r2SCAN+rVV10 predicts that Rb2NaScSb2 (Ibam) has a B/G of 2.02, a longitudinal speed of sound of 3.12 km/s, a vt of 1.70 km/s, an average acoustic velocity of 1.90 km/s, a θD of 171 K and a minimum lattice contribution to the thermal conductivity of 0.33 W m-1 K-1.
r2SCAN meta-GGA gives monoclinic Y₅GeS₅ (C2/m, No. 12) an average volume of yttrium atoms by Bader partitioning of 15.1 Å³, an average volume of germanium atoms by Bader partitioning of 32.8 Å³ and an average volume of sulfur atoms by Bader partitioning of 31.0 Å³.